Formula; Symmetry; Functional; Remark; Formation energy referenced to the R-3m phases of ScIn2Te4 and ScIn2S4 [meV/atom]
monoclinic ordered ScIn2Te1.5S2.5; Pm; LDA; doubtful: it includes the strain energy of another functional's geometry; 3.240